DFT results

[transition-state theory on ωB97M-V//r2SCAN+rVV10] amorphous HfO2 with 6.7 OH/nm², reaction O-[C3H9Si]* + ZnEt2 → O-ZnEt* + [C3H9Si]Et (ZnEt2 = diethylzinc) at a full inhibitor layer of (dimethylamino)trimethylsilane (bound by SiMe3(NMe2) + H* → SiC3H9* + C2H7N; 2.5 per nm²), less one molecule per cell,, supercell area 1.19 nm², p_gas = 10 Pa (remark: not checked against measurements; one patch of a glass that a learned potential made; with estimated vibrations): log10 of the net rate per site in s⁻¹ at 150 °C, ignoring competing reactions = -13.9, log10 of the net rate per site in s⁻¹ at 250 °C, ignoring competing reactions = -11.4, log10 of the net rate per site in s⁻¹ at 350 °C, ignoring competing reactions = -9.7
[r2SCAN+rVV10] distorted cubic TaN(100), bare, reaction C4H10O3P* + H2O → BuPO3H2 + OH* at a full inhibitor layer of butylphosphonic acid (bound by BuPO3H2 → PC4H10O3* + ½ H2; 5.2 per nm²), 1.54 nm² periodic slab model (remark: this method missed its lab check on layers' densities and losses; the ideal slab's distortion is peculiar to this cell; the reference surface relaxed to a lower form): transition-state energy relative to the adsorbed state = 0.29 eV, saddle-point energy relative to the isolated reactants = 0.14 eV
[transition-state theory on rev-vdW-DF2//r2SCAN+rVV10] methylated amorphous SiO2 (a model of SiOCH), with 2.8 Si-CH3 and 1.4 OH per nm², carrying the product of O-H* + Mo(NMe2)4 → O-Mo(NMe2)3* + HNMe2, reaction Mo(NMe2)3* + H2 → MoH(NMe2)2* + HNMe2, 1.45 nm² cell, gas at 10 Pa (remark: not checked against measurements; one patch of a glass that a learned potential made; the reference surface isn't in its lowest form; the reference surface relaxed to a lower form; the slab may have a lower form): log10 of the fraction of impinging molecules that react at 250 °C = -13.4
[transition-state theory on optB88-vdW//r2SCAN+rVV10] pristine Ir(111), reaction Hf(NMe2)4 → Hf(NMe2)3* + NMe2* (Hf(NMe2)4 = tetrakis(dimethylamido)hafnium), supercell area 1.02 nm², p_gas = 10 Pa (remark: r2SCAN+rVV10 missed its lab check on sticking probabilities; crowded by its periodic images; the product can fall back, so it assumes a further step that takes 1 s; the saddle may be that of another motion; with estimated vibrations): log10 of the net rate per site in s⁻¹ at 150 °C, ignoring competing reactions = -4.0, log10 of the net rate per site in s⁻¹ at 250 °C, ignoring competing reactions = -3.4, log10 of the net rate per site in s⁻¹ at 350 °C, ignoring competing reactions = -2.9, log10 of the net rate per site in s⁻¹ at 450 °C, ignoring competing reactions = -2.6
[optB88-vdW//r2SCAN+rVV10] pristine Ru(0001), bis(cyclopentadienyl)nickel adsorbed on a full inhibitor layer of (dimethylamino)trimethylsilane (bound by SiMe3(NMe2) → SiC5H14N* + ½ H2; 1.9 per nm²), less one molecule per cell,, 1.57 nm² periodic slab model (remark: not checked against measurements): E_ads of the molecule (negative = bound) = -3.26 eV
[rev-vdW-DF2//r2SCAN+rVV10] bare TiN(100), GaCl3 adsorbed on a full inhibitor layer of aniline (bound by aniline → C6H6N* + ½ H2; 4.5 per nm²), less one molecule per cell,, 1.78 nm² cell (remark: not checked against measurements): E_ads of the molecule (negative = bound) = -1.53 eV
[r2SCAN+rVV10] pristine W(110), NH3 adsorbed on a full inhibitor layer of aniline (bound by aniline → C6H6N* + ½ H2; 2.7 per nm²), 1.48 nm² periodic slab model (remark: this method missed its lab check on layers' densities and losses; includes a rearrangement of the surface): E_ads of the molecule (negative = bound) = -0.41 eV
[r2SCAN+rVV10] bare Pt(111), tetrakis(dimethylamido)hafnium adsorbed on a full inhibitor layer of butylphosphonic acid (bound by BuPO3H2 → PC4H10O3* + ½ H2; 4.8 per nm²), 1.67 nm² cell (remark: not checked against measurements): E_ads of the molecule (negative = bound) = -1.19 eV
[r2SCAN+rVV10] pristine Cu(111), reaction Ru(tmm)(CO)3 → Ru(CO)3* + tmm* (Ru(tmm)(CO)3 = tricarbonyl(trimethylenemethane)ruthenium) at a full inhibitor layer of butyltrihydroxysilane (bound by Si(nBu)(OH)3 → SiC4H11O3* + ½ H2; 5.4 per nm²), 1.48 nm² periodic slab model (remark: not checked against measurements; a surface atom is drawn up, over an unknown barrier; from a constrained structure, not a true saddle; its electronic state is in doubt; the reference layer relaxed to a lower form): saddle-point energy relative to the isolated reactants = 3.92 eV, transition-state energy relative to the adsorbed state = 4.28 eV, ΔE‡ shift of the TS level by the inhibitor (inhibited − uninhibited, best site on each) = 4.45 eV
[rev-vdW-DF2//r2SCAN+rVV10] Cu2O(100) surface with 5.6 bridging OH per nm² (a model of copper's native oxide), on which O-H* + MoO2Br2 has given O-MoO2Br* + HBr, carrying that product, reaction MoO2Br* + H2 → MoHOBr(OH)*, 1.43 nm² periodic slab model (remark: not checked against measurements; a lower path may exist; the path was followed in a higher electronic state): transition-state energy relative to the adsorbed state = 1.52 eV, saddle-point energy relative to the isolated reactants = 1.41 eV
[HSE06-D3(BJ)//r2SCAN+rVV10] 2×1-reconstructed Ge(100) with both atoms of each dimer terminated by one H apiece, reaction Ge-H* + MoF6 → Ge-F* + MoHF5, 1.28 nm² periodic slab model (remark: r2SCAN+rVV10 missed its lab check on barriers; a higher saddle may lie on the way; an electron probably moves on adsorption; its electronic state is in doubt; the path was followed in a higher electronic state): transition-state energy relative to the adsorbed state = 0.99 eV
[transition-state theory on r2SCAN+rVV10] pristine Mo(110), reaction MoO2Cl2 → MoO2Cl* + Cl* at a full inhibitor layer of butyltrihydroxysilane (bound by Si(nBu)(OH)3 → SiC4H11O3* + ½ H2; 5.2 per nm²), supercell area 1.54 nm², p_gas = 10 Pa (remark: not checked against measurements; from a constrained structure, not a true saddle; the adsorbed precursor is ionized, so this holds only at about one per cell; the inhibitors move aside, over an unknown barrier; the reference layer relaxed to a lower form; the top may be a constrained point on the way into the layer; with estimated vibrations): log10 of the first-order pre-exponential factor for reaction of the adsorbed species in s⁻¹ at 400 °C = 11.5, log10 of the forward rate constant from the adsorbed state (s⁻¹) at 400 °C = -5.7